DFT results

* B19 TiPt: AM05 spin moment of Ti 0.00 μB